1. CdTe (cadmium telluride), (Cl$_{\mathrm{Te}}$ + Ag$_{\mathrm{Cd}}$) complex, charge state 0, C_3v symmetry: RPBE at r2SCAN's lattice mean Cl–Cd distance over 3 neighbors of the defect Cl atom in a 64-site cell with one k-point 2.773 Å